Computed values

AuRb$_4$I$_3$ in #65 (6 GPa) was studied in DFT-r2SCAN, where its longest Au–X distance (X = first-shell neighbor) equals 3.265 Å and its volume strain ε$_V$ equals -25.02 %. Within DFT-r2SCAN, Sn$_2$CuAu$_2$Ni in #71 (4 GPa) is found to have a longest Au–X distance (X = first-shell neighbor) of 2.850 Å and a volume strain ε$_V$ of -3.157 %. Within DFT-r2SCAN, Sn$_2$Au in #58 (+3% (010) biaxial strain) is found to have a longest Au–X distance (X = first-shell neighbor) of 2.769 Å and an ε$_{zz}$ (z normal to the (010) plane) of -3.724 %. Within r2SCAN+D3(BJ), AuZrCl$_6$ in #2 (-3% (010) biaxial strain) is found to have a longest Au–X distance (X = first-shell neighbor) of 2.425 Å and an ε$_{zz}$ (z normal to the (010) plane) of 2.890 %. eta-Sn$_4$Au in #68 (+1.6% (001) biaxial strain) was studied in DFT-r2SCAN, where its longest Au–X distance (X = first-shell neighbor) equals 2.912 Å and its ε$_{zz}$ (z normal to the (001) plane) equals -1.502 %. Au$_5$Pt in #65 was studied in DFT-r2SCAN, where its longest Au–X distance (X = first-shell neighbor) equals 2.936 Å. AuAsO2 in P21/m (-0.8% biaxial strain in the (001) plane) was studied in DFT-PBEsol, where its longest Au–X distance (X = first-shell neighbor) equals 2.064 Å and its ε$_{zz}$ (z normal to the (001) plane) equals 0.965 %. AuCs$_2$As in #63 was studied in DFT-r2SCAN, where its longest Au–X distance (X = first-shell neighbor) equals 2.502 Å.